Calculated properties

crystal	symmetry	system	theory	remark	work function [eV]
Rh5Zn	-	(101) film, about 10 Å thick ({331} on the underlying cubic axes)	DFT-LDA	-	4.79
hexagonal AgAs2AuCa2	P-6m2, No. 187	(11-20) facet, 6.6 Å slab	DFT-LDA	doubtful	4.40